Calculated properties

Compound & Space group & Method & Elastic stiffness constant C$_{11}$ [GPa] & Elastic stiffness constant C$_{12}$ [GPa] & Elastic stiffness constant C$_{13}$ [GPa] & Elastic stiffness constant C$_{33}$ [GPa] & Elastic stiffness constant C$_{44}$ [GPa] & Elastic stiffness constant C$_{14}$ [GPa] \\
\hline
1T-SiTe2 & P-3m1 & r²SCAN+rVV10 & 83.6 & 58.5 & 11.3 & 29.8 & 7.9 & -2.7 \\